First-principles data

Crystal & Space group & Case & Method & Remark & Result \\
\hline
amorphous InGaZnO4 (cooled at 270 K/ps) & - & O atom (bonded to 1 In, 2 Ga and 1 Zn; 3.89 Å from the defect) at interstitial H (charge +1; as a hydroxyl; nearest metals Zn at 2.5 Å, Ga at 2.6 Å, In at 2.6 Å, Zn at 2.9 Å and In at 3.1 Å) & HSE06 on r²SCAN geometries & such values missed their lab check; a learned potential made the glass; the sign means little, as η is near 1 & ¹⁷O C_Q 2.29 MHz \\
Al–ligand bond scission on Al-terminated Al$_3$Ti(110) (Al(N(CH$_3$)$_2$)F$_2$* → AlF$_2$* + N(CH$_3$)$_2$*) & - & - & RPBE//rev-vdW-DF2 & - & activation energy (E$_a$) relative to the adsorbed reactant state 0.92 eV; apparent activation barrier, referenced to the gas-phase reactant -0.60 eV \\
wz-CoO(0001) with 5.7 bridging OH nm⁻², as a model of the native oxide on cobalt & - & reaction Ru(EtCp)2 → C14H17Ru* + H* (by C-H scission, and then H2O leaves to the gas, taking the surface's OH with it; Ru(EtCp)2 = bis(ethylcyclopentadienyl)ruthenium), 1.40 nm² cell & optB88-vdW//r²SCAN+rVV10 & r2SCAN+rVV10 missed its lab check on barriers; an approximate top, which may be no true saddle; other bonds change too; this method nearly closes the oxide's gap & E$_a$ from the adsorbed state 0.90 eV; E$_{TS}$ relative to the separated reactants -0.21 eV \\
cleavage by aqueous HF of the Si–N bond of Si(NH$_2$)$_2$-NH in cyclic Si(NH$_2$)$_2$NH(SiH$_2$NH)$_2$, a cluster model for silicon nitride & - & 3 further explicit waters, etchant at 1 mol/L, associative path & ωB97M-V/SMD//B3LYP-D4 & this method missed its lab check; the change with temperature is unreliable; probably overstates the barrier, as another protonated group would leave first; ωB97M-V's Si-N barriers are far below those from measured etch rates & effective activation Gibbs energy at 80 °C (maximum rise above the lowest preceding minimum, reactants included) 45.6 kJ/mol; log10 of the per-bond transition state theory rate in s⁻¹ at 80 °C in 1 M etchant 6.1 \\
interstitial O at the 52.2° Σ75 asymmetric GB in bcc Mo with (3 -4 0)/(2 -11 10) planes & - & site ranked 119 of 142 from the most stable by a learned potential, 0.67 solute atoms per nm² & r2SCAN & - & minimum O-Mo internuclear distance 1.99 Å; Q$_{Bader}$ of solute O -1.25 e; Voronoi atomic volume at the oxygen solute 11.2 Å^3 \\
zirconia & Pca2$_1$ & chromium-on-zirconium substitution & DD-RSH-CAM & less sure for a partly filled d or f shell; this method missed its lab check & double acceptor level (−/2−) above E$_v$ 4.67 eV; double acceptor level (−/2−) below E$_c$ 1.80 eV \\
CH2C(CH2)CO adsorbed on Ru(10-11) & - & - & RPBE//rev-vdW-DF2 & the same calculation in rev-vdW-DF2 missed its lab check & E$_f$ [CH$_4$(g)/H$_2$O(g)/H$_2$(g) reference] 5.04 eV \\
gaseous Pt(MeCp)Me2⁺ & - & singlet, cation of: dimethyl(methylcyclopentadienyl)platinum & ωB97X-D3(BJ) & - & zero-point vibrational energy 5.086 eV \\
Cu(111) with 1.1 Cl/nm² on the terrace & - & etch step *Cu + *Cl → CuCl(g) (the Cu is an adatom, and takes Cl from the terrace), 0.88 nm² cell & RPBE//r²SCAN+rVV10 & not checked against measurements; a higher saddle may lie on the way & energy barrier 0.08 eV; E$_{TS}$ − E$_{products}$(ads) 0.26 eV; overall barrier height with desorption, max(E$_j$ − E$_i$) for state j after state i 1.62 eV \\
pair of neutral Ar and Zr atoms in vacuum & - & lowest electronic state found, relative to the separate atoms & scalar-relativistic ωB97M-V & not checked against measurements & energy relative to the separated atoms at R = 1.2 Å 61.48 eV; energy relative to the separated atoms at R = 1.3 Å 42.22 eV; energy relative to the separated atoms at R = 1.4 Å 29.32 eV; energy relative to the separated atoms at R = 1.5 Å 20.44 eV; energy relative to the separated atoms at R = 1.6 Å 14.30 eV; energy relative to the separated atoms at R = 1.8 Å 6.766 eV \\
polar Pca2₁ HfO$_2$ with cation-site fractions of 12.5% Lu and 12.5% Ta & - & stress-free, one quasi-random Hf24Lu4Ta4O64 cell, single domain, axis 1 the long one and 3 along the polarization as counted from fluorite & PBEsol & not checked against measurements & e$_{33}$ -1.34 C/m²; e$_{31}$ -1.70 C/m²; e$_{32}$ -1.40 C/m²; e$_{15}$ -0.26 C/m²; e$_{24}$ 0.72 C/m² \\
a-Ta$_2$O$_5$ & - & one Ar atom, at one cell's lowest site, centred 2.82 Å from the nearest atom of the undisturbed glass, closest contact Ar to O 2.92 Å & r²SCAN on r²SCAN+rVV10 geometries & not checked against measurements; a learned potential made the glass & energy of solution from the gas phase (negative if energetically favourable) 0.24 eV \\
gas-phase ion-pair formation e⁻ + Si(CH2tBu)Cl3 → SiCl3⁻ + CH2tBu⁺ (rearranged) + e⁻ & - & - & ωB97M-V//ωB97X-D3(BJ) & not checked against measurements & thermochemical threshold at 0 K 7.28 eV \\
perovskite BaTiO3 & - & (001) film at +2% biaxial strain, space group Amm2, pseudocubic axes a ≤ b & r²SCAN+rVV10 & this method missed its lab check; the cell is polar, so this may be a frozen ferroelectric's response; r2SCAN+rVV10 missed a lab check of how strain shifts anatase's soft mode & soft-mode frequency along the a axis 163 cm^-1; soft phonon frequency for polarization along b 163 cm^-1; ω$_{soft}$ (E ∥ c) 135 cm^-1; fraction of the a-axis ionic permittivity due to the soft mode 0.21; relative contribution of the soft mode to the lattice dielectric constant along b 0.21; relative weight of the soft mode in the phonon part of the permittivity (E ∥ c) 0.97 \\
formation of [Ir(NH$_3$)$_3$(H$_2$O)$_3$]³⁺ from [Ir(NH$_3$)$_2$(H$_2$O)$_4$]³⁺ and NH$_3$ in water with loss of H$_2$O & - & - & ωB97M-V/SMD//B3LYP-D4 with 12 explicit outer waters & this method missed its lab check; the method's mean absolute error on like measurements is 1.8 log units & log K for binding at 25 °C 11.8; Δ$_r$G° at 25 °C -67.4 kJ/mol \\
a-HfO$_2$ with Ru(0001) top and bottom electrodes & - & O atom (bonded to 3 Hf at 2.02 to 2.15 Å; 1.6 Å from the defect's centre; 3.1 Å into the amorphous HfO2 from the electrode's outer plane) at an O vacancy (2.2 Å into the amorphous HfO2 from the electrode's outer plane) in a stack & r²SCAN ΔSCF & atoms' shifts narrowly missed their lab check; one small model of the interface; the stack has a lower, rebuilt form; includes a wider rearrangement of the stack; the shift's zero is unsure by a few tenths of an eV & O 1s core-level shift (CLS) referenced to the average binding energy 3 to 5.5 Å from the metal in amorphous HfO$_2$ with the defect absent 0.02 eV \\